Simulation summary

At the r2SCAN level, HfO2: monoclinic HfO2 with 2 Ta added, and 2 Hf and 1 O removed, in charge state +2, structure 4d1f4c shows an energy from the start of -0.48 eV.

According to PBEsol, BN: monolayer hexagonal BN with 1 C, 1 O and 1 H added, and 1 B and 2 N removed, structure 914904 has an energy from the start of -1.86 eV.